First-principles data

Be-Zr codoped zincblende GaN with 25% and 25% of the cations replaced, respectively (fully relaxed Ga$_{24}$Be$_{12}$Zr$_{12}$N$_{48}$ supercell, one special quasi-random structure) was studied in r2SCAN+rVV10, where its average AIM (Bader) charge of Ga equals 1.60 e, its average AIM (Bader) charge of Zr equals 2.27 e, its average AIM (Bader) charge of Be equals 1.73 e and its average AIM (Bader) charge of N equals -1.80 e.

Within r2SCAN+rVV10, antipolar o-ZrO$_{2}$ (Pbca) with 12.5% Ga cation substitution compensated by 3.12% vacancies on the O sublattice (in-plane lattice fixed to the polar phase's (111) plane at -2% biaxial strain, most stable orientation of this phase, one Zr$_{28}$Ga$_{4}$O$_{62}$ special quasirandom structure) is found to have an average AIM (Bader) charge of Ga of 2.01 e, an average AIM (Bader) charge of Zr of 2.68 e and an average AIM (Bader) charge of O of -1.34 e.